Computed values

## Sr₂Pb₃ [P4/mbm]
r2SCAN results
net moment: 0.0 μB/atom

## antifluorite dilithium sulfide
PBEsol results
net moment: 0.0 μB/atom

## TlOCl [R-3m]
r2SCAN+rVV10 results
net moment: 0.0 μB/atom

## KNi₂P₂ [C2/m]
r2SCAN results
net moment: 0.0 μB/atom